Calculated properties

[a mean-field microkinetic model on r2SCAN+rVV10//rev-vdW-DF2 (worse than guessing on published processes)] two-step (AB) thermal ALD of Ru on single-crystal Ru(0001), A = RuO4, B = CH3OH, doses: 10 Pa for 2 s then 100 Pa for 10 s, with 5 s purges (remark: this model missed its lab check; no growth of Ru, with solid RuO2 favoured; that may be false, as this functional puts deposition too far uphill): net GPC (Ru, 100 °C) = 0.00 atoms/nm², net GPC (Ru, 200 °C) = 0.00 atoms/nm², net GPC (Ru, 300 °C) = 0.00 atoms/nm², net GPC (Ru, 400 °C) = 0.00 atoms/nm²
[a mean-field microkinetic model on optB88-vdW//rev-vdW-DF2 (worse than guessing on published processes)] thermal ALD of RuSi on Ru/Si-terminated CsCl-type RuSi(110) from Ru(chd)(CO)3, then SiH3N(CH3)2, doses: 10 Pa for 2 s then 100 Pa for 10 s, with 5 s purges, chd: 1,3-cyclohexadiene (remark: this model missed its lab check; growth from the precursor alone may be false; the model has no sink for the precursor's carbon, so any that stays limits growth; no growth of RuSi, with solid C favoured; that may be false, as this functional puts deposition too far uphill): net GPC (Ru, 100 °C) = 0.00 atoms/nm², net GPC (Si, 100 °C) = 0.00 atoms/nm², net GPC (Ru, 200 °C) = 0.00 atoms/nm², net GPC (Si, 200 °C) = 0.00 atoms/nm²